Simulation summary

Within PBE+U, orthorhombic manganese rhenium oxide MnReO5 [Pnma] is found to have a formation energy of -1.82 eV per atom.

Within rev-vdW-DF2, monoclinic iron chloride FeCl2 [C2/m] (remark: not the ground state) is found to have a formation energy of -0.81 eV per atom. Measurements on FeCl2 (trigonal, R-3m) find a formation enthalpy of -342 kJ/mol, or -1.18 eV/atom.